{"compound": "IrAl (CsCl prototype), Σ3 (111)[1-10] symmetric tilt grain boundary, Ru on Ir site", "system": "one solute atom per 0.62 nm²", "method": "RPBE", "remark": "not checked against measurements", "E_seg at the most stable segregation site, relative to a substitutional site in bulk IrAl (negative if bound) [eV]": 0.56}